Calculated properties

crystal & system & functional & remark & impurity scattering potential for holes (rms matrix element times cell volume) at q = 0.52 Å⁻¹ and 0.30 eV from the valence band edge [eV Å³] \\
\hline
Ge-doped GaSb (F-43m, 5.5×10²⁰ cm⁻³, 3.12% of Sb sites substituted) & periodically arranged neutral impurities, cell dimensions from r2SCAN+rVV10 for the undoped crystal, no spin-orbit interaction & r²SCAN & not checked against measurements & 30 \\